First-principles data

r2SCAN+rVV10 predicts that a PrH2 (111)/Sr2ZnN2 (110) junction has a minimum interfacial distance of 2.09 angstrom and an interface dipole Δ of 0.725 eV.

r2SCAN+rVV10 gives P4/nmm HfSiS(001) on P4/nmm LaOCl(001) a minimum interfacial distance of 3.28 angstrom and an interface dipole Δ of 0.0253 eV.